Simulation summary

At the r2SCAN+rVV10 level, a surface Ti atom (bonded to 5 N, and to Cl of the adsorbate; 0.1 Å below the adsorbate-free surface's top heavy atom; one of 5 alike) beside the adsorbed product of the step SiCl3* → SiCl2* + Cl* (earlier: Si2Cl6 dissociates at its bond to SiCl3; SiCl3 = trichlorosilyl) on clean (100)-oriented TiN surface (coverage 0.86 per nm²) (remark: the program warned about the relaxation's electronic state; the product may have lower forms) shows a shortest bond length Ti-N of 2.07 Å, a longest bond length Ti-N of 2.14 Å and a bond length Ti-Cl (to the adsorbate) of 2.70 Å.